WTa2Al8 (C2/m), uniaxial [001] strain of -3%; LDA (VWN); density of states within about 0.4 eV of the Fermi level: 0.399 states/eV per atom
ordered GaSe0.25S0.75 (Cm); PET-MAD-S 1.6+D3(BJ) (machine-learned potential); lowest optical phonon at the zone centre (negative if imaginary): 70.32 cm⁻¹